According to r2SCAN + Landauer transport, the (33-62)[1-100] STGB in hcp Ru (remark: this method missed its lab check) has a specific resistance of 0.550 fΩ m², a mean electron reflection probability of 45.7 % and a Landauer conductance per area of 0.8309 ×10¹⁵ S/m².
According to rev-vdW-DF2, *MoO2Cl2 → *MoO2Cl + *Cl over Mo(111) (remark: the barrier may be too low, as DFT didn't follow the whole path; it probably has a faster way to split) has a Mo-Cl distance in the transition state (breaking bond) of 2.88 Å, a magnitude of the transition state's imaginary frequency (rigid slab) of 76 cm-1, a net Bader charge on the adsorbate in the transition state of -1.99 e and a zero-point correction to the forward barrier of -0.02 eV.
According to r2SCAN ΔSCF, a Zn atom (neighbours O at 1.95, 2.01 and 2.08 Å; H at 1.64 Å; nearest metal Zn at 3.01 Å; 1.64 Å from the defect) at interstitial H (charge -1; as H on metal; nearest metals Zn at 1.6 Å, Zn at 1.8 Å, In at 2.7 Å, Zn at 3.2 Å and Zn at 3.6 Å) in amorphous InGaZnO4 generated with a cooling rate of 270 K/ps (remark: not checked against measurements; a learned potential made the glass; the structure isn't a minimum in HSE06; usually not the lowest form at this charge; without the cell's charged background, about 0.2 eV higher per unit of positive charge) has a core-level Zn 2p binding-energy shift (relative to its element's mean in the defect-free film) of -0.07 eV.
According to rev-vdW-DF2, the dissociation of Mo(cyclo[CCHCHCHCHCH])* into Mo* and cyclo[CCHCHCHCHCH]* on the Si-terminated Mo3Si(110) surface (remark: this method puts whole depositions too far uphill) has a reaction energy (each species adsorbed separately) of 1.49 eV.
At the r2SCAN + Boltzmann transport with a constant relaxation time level, hexagonal YAuSn [P6_3mc, no. 186] (r2SCAN-relaxed structure) (remark: this method missed its lab check on Hall coefficients for a constant mean free path; the mean Hall coefficient's sign depends on the scattering that is assumed) shows an ordinary weak-field Hall coefficient at 295 K (negative if electron-like) (field along a) of 129 ×10⁻¹⁰ m³/C, an ordinary weak-field Hall coefficient at 295 K (negative if electron-like) (field along c) of 203 ×10⁻¹⁰ m³/C and an ordinary weak-field Hall coefficient at 295 K (negative if electron-like) (averaged over directions) of 154 ×10⁻¹⁰ m³/C.
At the r2SCAN ΔSCF on HSE06 geometries level, an O atom (bonded to 2 Si at 1.64 to 1.65 Å with an angle of 167°; 2.5 Å into the amorphous SiO2 from the Si0.75Ge0.25/SiO2 interface at the channel's lower face) in a stack of HfO2/SiO2 gate stack on Si0.75Ge0.25(001) biaxially strained to Si (remark: atoms' shifts narrowly missed their lab check; one small model of the interface; the alloy is an ordered stand-in) shows a core-level O 1s binding-energy shift (relative to the mean line inside the amorphous SiO2 on the channel's upper face) of 0.22 eV.
According to HSE06, a tungsten atom occupying a hafnium lattice site (W_Hf) in triclinic HZO (HfZrO4) [P-1, no. 2] (atomically ordered alloy) has a highest stable charge of 2 e.
At the transition-state theory with Eckart tunneling on PW6B95-D3(BJ)//ωB97X-D3(BJ) level, the gas-phase protolysis Ni(CH2CHCH2)Cp + HCOOH → Ni(CH2CHCH2)(HCOO) + CpH (remark: the same calculation in ωB97M-V missed its lab check on rates; part of the path wasn't followed, so the barrier may be higher) shows a log10 of the rate constant in cm³ molecule⁻¹ s⁻¹ (100 °C, high-pressure limit) of -23.8, a log10 of the rate constant in cm³ molecule⁻¹ s⁻¹ (200 °C, high-pressure limit) of -21.9, a log10 of the rate constant in cm³ molecule⁻¹ s⁻¹ (300 °C, high-pressure limit) of -20.7 and a log10 of the rate constant in cm³ molecule⁻¹ s⁻¹ (400 °C, high-pressure limit) of -19.8.
According to r2SCAN+rVV10, RuO4 adsorbed on β-Si3N4(0001) with 6.0 Si-H and 6.0 NH per nm² (1.50 nm² cell) (remark: an electron probably moves on adsorption) has a shortest distance from the molecule's Ru to the surface's N of 3.31 Å and a net Bader charge of the adsorbed molecule of -0.17 e.
According to HISS, substitutional C at the Si site near the interface between SiO2 and the polar faces of 4H-SiC (0.8 Å deep in 4H-SiC, interface 1, Si-face (0001) 4H-SiC/SiO2) (remark: one site in one model; shallow levels aren't counted; includes a wider rearrangement of the stack) has a stable charge with the Fermi level at the VBM of 4H-SiC of 2 e and a stable charge with the Fermi level at the CBM of 4H-SiC of -2 e.
At the r2SCAN ΔSCF on r2SCAN+rVV10 geometries level, a surface W atom (bonded to 10 W, and to F of the adsorbate; 0.3 Å above the adsorbate-free surface's top heavy atom) beside reacted hexafluorobutadiene (split into 3 × F (on W) and C4F3 (on W)) on bare W(110) (coverage 0.88 per nm²) (remark: its lab check passed, but had no case like this; other products may be lower) shows a core-level W 4f7/2 binding energy (from the Fermi level, calibrated to one measured line) of 31.84 eV, a core-level W 4f7/2 binding-energy shift (relative to the substrate's own line) of 0.45 eV, an initial-state part of the W 4f7/2 shift (relative to the substrate's own line) of 0.56 eV and a final-state (screening) part of the W 4f7/2 shift (relative to the substrate's own line) of -0.11 eV.
According to rev-vdW-DF2, the reaction CH3* → CH2* + H* on N/Ti-terminated TiN(100) (remark: a much lower path may exist) has a C-H distance in the transition state (breaking bond) of 1.82 Å, a magnitude of the transition state's imaginary frequency (rigid slab) of 619 cm-1, a net Bader charge on the adsorbate in the transition state of -0.12 e and a zero-point correction to the forward barrier of -0.09 eV.
According to r2SCAN+rVV10, the reaction O-H* + SiH2(NEt2)2 → O-SiH(NEt2)2* + H2 (SiH2(NEt2)2 = bis(diethylamino)silane) on methylated amorphous SiO2 with 2.8 Si-CH3/nm² and 1.4 OH/nm² (model of SiOCH) (1.45 nm² periodic slab model) (remark: one patch of a glass that a learned potential made; the slab may have a lower form) has a length of the new Si-O bond in the product of 1.66 Å.
According to r2SCAN with spin–orbit coupling, tetragonal Ca2SnGe2 [P4/mbm, no. 127] (r2SCAN-relaxed structure) has a mean Fermi velocity of 6.66 ×10⁵ m/s.
At the PBE0-D3(BJ)/SMD//B3LYP-D4 level, Si-Ge bond breaking by HF(aq) in SiGe modeled as a Si(OH)3-GeH3 cluster (3 added explicit waters, c(etchant) = 1 mol/L, along the associative path) (remark: this method missed its lab check; the change with temperature is unreliable; ωB97M-V's barriers for Ge and SiGe are far above those from measured etch rates) shows a log10 of the Eyring rate per bond in s⁻¹ (80 °C, 1 mol/L of etchant) of 3.2.
According to ωB97M-V//ωB97X-D3(BJ), the gas-phase dissociative electron attachment e⁻ + MoCp(OH)2 → MoCp(OH) + OH⁻ (remark: not checked against measurements; a ground state's spin is unsure) has a thermochemical threshold energy at 0 K of 2.06 eV.
According to LAK on r2SCAN geometries, an H atom (neighbours In at 1.81 Å (which has 5 O), In at 2.21 Å (5 O); nearest O at 2.53 and 2.76 Å) at an O vacancy holding one H (charge +1; as H on metal; the missing O was bonded to 4 In; nearest metals In at 2.0 Å, In at 2.5 Å, In at 2.6 Å, In at 3.0 Å and In at 3.7 Å) in a-In2O3 (remark: such values missed their lab check, which had only other elements; a learned potential made the glass) has a quadrupole coupling C_Q of ²H of 0.045 MHz and a field-gradient asymmetry η of 0.43.
At the r2SCAN level, wurtzite-type AlN with scandium substituted on 16.7% of the cation sites ((0001) film, -2% biaxial strain, Al40Sc8N48 SQS cell, homogeneous polarization switching via the h-BN-like structure) (remark: not checked against measurements) shows a switching barrier of 497.4 meV per formula unit and an energy of the reversed state relative to the start, with the dopants left in place of 1.4 meV per formula unit.
According to TASK on r2SCAN+rVV10 geometries, a shorted capacitor of tetragonal (P4mm) BaTiO3 (001) between Ir(001) electrodes (16 cation planes thick, ending in TiO2 below and BaO above, fcc Ir strained to fit the film, abrupt single-domain model, polarized toward the top interface) (remark: the same calculation in HSE06 missed its lab check) has an electron barrier (interface that the polarization points away from) of 0.59 eV, an electron barrier (interface that the polarization points toward) of 1.18 eV, a hole barrier (interface that the polarization points away from) of 2.04 eV and a hole barrier (interface that the polarization points toward) of 1.45 eV.
At the RPBE + dilute-defect thermodynamics level, a platinum monovacancy (V_Pt) in cubic platinum dialuminide (PtAl2) [Fm-3m, no. 225] (remark: not checked against measurements) shows an effective formation energy at low temperature (stoichiometric crystal) of 1.66 eV.
According to PBEsol + harmonic transition-state theory on rescaled r2SCAN geometries and vibrations, migration of the chlorine interstitial in cubic rhodium aluminide (RhAl) [Pm-3m, no. 221] (p(HCl) = p(H2) = 1 bar, assuming a dilute solution and no compound formation) (remark: not checked against measurements; the small cell strains the interstitial, raising its energy; the small cell strains the saddle, raising its energy) has a log10 of the permeability in atoms/(m s) (100 °C) of -90.9, a log10 of the permeability in atoms/(m s) (400 °C) of -42.7 and a log10 of the permeability in atoms/(m s) (800 °C) of -20.2.
At the RPBE//rev-vdW-DF2 level, the reaction TiCl* + H* → Ti* + HCl* on Si-terminated C49-TiSi2(021) (axes a < c < b) shows an activation barrier from the separately adsorbed reactants of 2.55 eV.
According to LAK on r2SCAN geometries, a Zn atom (neighbours O at 1.92, 1.97 and 2.31 Å; H at 1.57 Å; nearest metal Zn at 2.93 Å; 1.57 Å from the defect) at an O vacancy holding one H (charge -1; as H on metal; the missing O was bonded to 1 In, 1 Ga and 1 Zn; nearest metals Zn at 1.8 Å, In at 2.3 Å, Ga at 2.8 Å, Zn at 3.2 Å and Ga at 3.5 Å) in amorphous 1:3:2 indium-gallium-zinc oxide (remark: such values missed their lab check; a learned potential made the glass; metals trap two of the electrons, and in HSE06 such forms are almost never as stable as charge +1; includes a lasting rearrangement of the glass) has a quadrupole coupling C_Q of ⁶⁷Zn of 40.0 MHz and a field-gradient asymmetry η of 0.61.
At the HSE06 on r2SCAN geometries level, Nb-substituted InGaZnO4 (R3m, 11.1% of the Ga sublattice, 1.4×10²¹ cm⁻³) (host crystal with unmixed Ga and Zn layers at its undoped r2SCAN lattice constants, regularly spaced neutral dopants on sites with mirror symmetry only, without spin-orbit effects) (remark: this method missed its lab check; another form is close in energy, and other methods may prefer it) shows an optical effective mass along c (undoped host with as many electrons in rigid bands) of 0.534 m_e and an optical effective mass perpendicular to c (undoped host with as many electrons in rigid bands) of 0.424 m_e.